DFT results

Task: estimate the DFT (r2SCAN) result for ScHf2B2 (space group P4/mbm).
Answer: rigidity modulus 98.1 GPa and Young modulus 242 GPa

Task: estimate the DFT (r2SCAN) result for SrY$_{2}$Te$_{4}$ (space group C2/m).
Answer: rigidity modulus 19 GPa and Young modulus 47 GPa

Q: What does DFT (r2SCAN) give for Ni5SiB2 (space group I4/mcm)?
A: The rigidity modulus is 54 GPa and the Young modulus is 150 GPa.

Task: estimate the r2SCAN+rVV10 result for BeB$_{12}$N$_{2}$ (space group R$\bar{3}$m).
Answer: rigidity modulus 216 GPa and Young modulus 502 GPa